Formula	Space group	System	Method	Remark	Result
rhombohedral Al<sub>5</sub>GaInP<sub>7</sub>	#160	neutral P vacancy (VP) (site 5 of 7), 42-site supercell	PBEsol+D3(BJ)	doubtful: the moment doesn't fit the electron count, so bands are partly filled on this k-mesh	computed gap between filled and empty levels 0.000 eV
Gd2V2O7	P-1	-	HSE06 hybrid DFT	not the ground state	computed gap between filled and empty levels 2.366 eV; largest spin moment on one atom 6.923 μB
Ge7S3Se2Te2	P1	As substituting for Te (site 2 of 2), 1 in 4	DFT-LDA	-	computed gap between filled and empty levels 0.000 eV
monoclinic O<sub>8</sub>P<sub>2</sub>SrV	#12	neutral O vacancy (Vac<sub>O</sub>) (site 3 of 3), 48-site supercell	HSE06 hybrid DFT	-	computed gap between filled and empty levels 2.528 eV; net spin moment of the cell 4 μB; largest spin moment on one atom 0.852 μB
monoclinic Pb<sub>4</sub>Se<sub>5</sub>Sn	#12	neutral antisite Se on the Pb sublattice (SePb) (site 1 of 2), 30-site supercell	DFT (PBEsol)	doubtful	computed gap between filled and empty levels 0.000 eV
orthorhombic O<sub>7</sub>Sr<sub>2</sub>Ta<sub>2</sub>	#63	substitutional As on the O site (AsO) (site 4 of 5), substitution level 1/28	HSE06 hybrid DFT	-	computed gap between filled and empty levels 1.563 eV; net spin moment of the cell 1 μB; largest spin moment on one atom 0.459 μB
rhombohedral CrMo<sub>2</sub>O<sub>6</sub>V	#146	-	HSEsol	doubtful	computed gap between filled and empty levels 0.195 eV; largest spin moment on one atom 2.403 μB
monoclinic BaBiLaNiO<sub>6</sub>	#8	neutral Ba vacancy (VBa), 40-site supercell	DFT (PBEsol)	-	computed gap between filled and empty levels 0.000 eV
K2Pb2AsSb	P3m1	neutral Sb interstitial, 24-atom cell	LAK	-	computed gap between filled and empty levels 0.000 eV
triclinic Cl<sub>3</sub>KMn	#2	substitutional Fe on the Mn site (FeMn), substitution level 1/6	HSE06 hybrid DFT	-	computed gap between filled and empty levels 3.985 eV; net spin moment of the cell 1 μB; largest spin moment on one atom 4.470 μB
orthorhombic ordered In<sub>0.5</sub>Al<sub>0.5</sub>BP<sub>2</sub>	#25	substitutional Zn on the In site (ZnIn), substitution level 1/4	mBJ	-	computed gap between filled and empty levels 0.000 eV
Sn7Si5	Pm	neutral Sn vacancy (site 7 of 7), 24-atom cell	DFT-LDA	-	computed gap between filled and empty levels 0.000 eV
orthorhombic O<sub>4</sub>TiV	#26	substitutional Bi on the vanadium site (Bi<sub>V</sub>), substitution level 1/4	r2SCAN meta-GGA	-	computed gap between filled and empty levels 0.851 eV
monoclinic I<sub>5</sub>Li<sub>2</sub>Mn	#8	neutral Li vacancy (VLi), 32-site supercell	DFT (PBEsol)	doubtful: the moment doesn't fit the electron count, so bands are partly filled on this k-mesh	computed gap between filled and empty levels 0.000 eV
monoclinic Ir<sub>8</sub>P<sub>23</sub>Sn	#6	-	vdW-DF3-opt2	-	computed gap between filled and empty levels 0.000 eV
ZnSnSb2	I-42d	Y substituting for Sn, 12.5% Y	DFT-LDA	-	computed gap between filled and empty levels 0.000 eV
monoclinic ordered Mg<sub>0.375</sub>Cd<sub>0.25</sub>Zn<sub>0.375</sub>Se	#6	substitutional Sb on the Se site (SbSe) (site 7 of 8), substitution level 1/16	DD-PBE0	-	computed gap between filled and empty levels 0.000 eV
InAl3N4	P21	Si substituting for N (site 1 of 4), 1 in 16	GW (G0W0@r2SCAN)	-	computed gap between filled and empty levels 1.317 eV
Mg2IrInO6	R3	Ru substituting for Ir, 1 in 4	r2SCAN+rVV10	not the ground state; doubtful: the cells may differ in a second way, such as a distortion that only some of them made, so their differences needn't come from the stated change	computed gap between filled and empty levels 0.108 eV
trigonal CdCl<sub>6</sub>KSb	#149	neutral Sb interstitial (Sb<sub>i</sub>), 27-site supercell	MS2	-	computed gap between filled and empty levels 0.958 eV
hexagonal O<sub>11</sub>SrTa<sub>4</sub>	#182	substitutional Te on the Ta site (TeTa) (site 2 of 2), substitution level 1/8	HSE06 hybrid DFT	-	computed gap between filled and empty levels 0.000 eV
Ca2AgN	Cmcm	neutral N vacancy, 32-atom cell	HSE06 hybrid DFT	-	computed gap between filled and empty levels 0.000 eV
monoclinic Ge<sub>7</sub>Si<sub>3</sub>Sn<sub>2</sub>	#8	-	BLYP	-	computed gap between filled and empty levels 0.000 eV
monoclinic ordered InGa<sub>0.5</sub>Al<sub>0.5</sub>S<sub>3</sub>	#15	substitutional Ge on the Ga site (GeGa), substitution level 1/4	HSE06 hybrid DFT	-	computed gap between filled and empty levels 0.000 eV
cubic UPdCu4	F-43m, No. 216	-	r2SCAN-L	-	computed gap between filled and empty levels 0.190 eV
monoclinic CuGe<sub>2</sub>P<sub>3</sub>	#9	neutral P vacancy (VP) (site 1 of 3), 36-site supercell	r2SCAN+D3(BJ)+SOC	-	computed gap between filled and empty levels 0.000 eV
trigonal ordered MoS<sub>1.25</sub>Se<sub>0.75</sub>	#156	neutral antisite Se on the S sublattice (SeS) (site 1 of 5), 36-site supercell	r2SCAN+D3(BJ)	-	computed gap between filled and empty levels 0.178 eV
rhombohedral OSiY	#166	neutral N in an interstitial position (N<sub>i</sub>), 24-site supercell	DFT (PBEsol)	-	computed gap between filled and empty levels 0.000 eV
KInH	R-3m	Sr substituting for K, 1 in 8	r2SCAN meta-GGA	-	computed gap between filled and empty levels 0.000 eV
In2Ga4As3Sb3	P31m	S substituting for As, 1 in 9	r2SCAN+SOC	-	computed gap between filled and empty levels 0.000 eV
triclinic As<sub>6</sub>Ga<sub>5</sub>GeIn<sub>2</sub>P<sub>2</sub>	#1	closely spaced impurity pair	DFT (PBEsol)	-	computed gap between filled and empty levels 0.000 eV
orthorhombic Ca<sub>3</sub>OSi	#74	substitutional C on the O site (CO), substitution level 1/6	r2SCAN meta-GGA	doubtful: the moment doesn't fit the electron count, so bands are partly filled on this k-mesh	computed gap between filled and empty levels 0.000 eV